1. ordered CdS0.25Te0.75 (P-43m, #215), on the lattice of Hg4STe3: PBEsol+D3(BJ) electron effective mass 0.06 m_e
2. Sc2W2BC2 (P1, #1), +1.6% biaxial strain in the (001) plane, other dimensions held: SevenNet-l3i5 (machine-learned potential) ΔE vs. the undeformed cell 8.477 meV atom⁻¹, average in-plane stress (tensile positive) 5.990 GPa
3. Hf3GaC (Pm-3m, #221): DFT-r2SCAN calculated density 11.80 g/cm3, ⟨d_NN⟩ 2.398 Å, a-axis lattice constant 4.429 Å, ⟨d⟩ from the Hf site to its 2 NNs 2.214 Å
4. C4H10Se (P1): HSE06+D3(BJ) (remark: doubtful) hole effective mass (harmonic mean over directions) 3.941 m_e
5. HfZrN2O (I4mm, #107): SevenNet-0+D3(BJ) (machine-learned potential) (remark: without LO-TO splitting) maximum zone-center phonon frequency (no LO-TO splitting) 688 cm-1
6. ordered Mg0.2Hg0.4Zn0.4Te (C222, #21): AK13 electron effective mass 0.15 m_e
7. Ba2Pt2Pd2As3 (I-4m2): DFT-r2SCAN density of states within about 0.2 eV of the Fermi energy 0.381 states/eV per atom, G_Hill 36.99 GPa, Hill-averaged Young's modulus 98.19 GPa, elastic stiffness c11 136.9 GPa, elastic stiffness c12 69.70 GPa, elastic stiffness c13 70.70 GPa
8. In7P2As4Sb (R3m), at 4 GPa: N12 theoretical band gap 0.00 eV
9. Sn3Bi2Se6 (P-31m, #162): LAK (remark: doubtful: it includes the strain energy of another functional's geometry) E_f -0.25 eV per atom
10. Cu3S2Se (R3m): N12 bulk modulus B_0 83 GPa
11. Zn2GaAl (C2/m): r2SCAN-L (remark: doubtful: it includes the strain energy of another functional's geometry) E_f 0.08 eV per atom
12. 2H-GaP, +2.25% shear strain between [1-100] and [11-20]: DFT-HSE06 electron effective mass 0.32 m_e [experiment: unstrained GaP (F-43m): electron mass = 0.35 m_e (298 K)]
13. AgPtCuAl5 (P4mm, #99): PET-OMat-S (machine-learned potential) bulk modulus B_0 101 GPa
14. Cs2Rb2Mg4Sb3As (I4mm): DFT-HSE06 elastic stiffness c13 10.77 GPa, elastic stiffness c33 21.81 GPa, elastic stiffness c44 8.70 GPa, VRH Poisson's ratio 0.222, polycrystalline P-wave velocity 3.033 km s⁻¹, aggregate shear-wave velocity V_S 1.812 km s⁻¹
15. TiFePtNi (P4mm, #99): WC (remark: doubtful: it includes the strain energy of another functional's geometry) E_f -0.41 eV per atom
16. WCo2Ni (P4/mmm, #123), -1.2% uniaxial strain along [001]: DFT-PBEsol mean Fermi speed 2.374 10⁵ m/s, ΔE vs. the undeformed cell 1.406 meV atom⁻¹, σ_uniaxial (tensile > 0) -3.170 GPa
17. C16H6S6 (C2/c, #15): rVV10 (remark: doubtful) electron effective mass 2.82 m_e
18. Pt4AgPdPb2 (I4/mmm): PET-OMAD-S (machine-learned potential) (remark: without LO-TO splitting) maximum zone-center phonon frequency (no LO-TO splitting) 170 cm-1
19. Cu3Au-type MnPt3, spins parallel: AM05 total magnetic moment per atom 1.06 μB per atom [experiment: MnPt3 (Cu3Au type, Pm-3m): saturation moment per atom = 1.03 μB (77 K)]
20. Nb8CuNi3In12 (R-3m, #166): PET-OMat-S (machine-learned potential) E_f 0.14 eV per atom
21. ordered Mg0.5Hg0.5S0.75Se0.25 (R3m, #160): DFT-PBEsol extinction coefficient at 193 nm 1.694
22. LuNbSe4 (C2/c): WC density of states within about 0.4 eV of the Fermi energy 0.142 states/eV per atom
23. Zr2PdAg3Al2 (P3m1, #156): DFT (LDA) density of states within about 0.2 eV of the Fermi energy 0.513 states/eV per atom
24. MgCd2Sn2S5 (R-3m, #166): DFT-r2SCAN elastic stiffness c13 51.60 GPa, elastic stiffness c33 112.5 GPa, elastic stiffness c44 35.30 GPa, VRH Poisson's ratio 0.303, polycrystalline P-wave velocity 4.780 km s⁻¹, aggregate shear-wave velocity V_S 2.541 km s⁻¹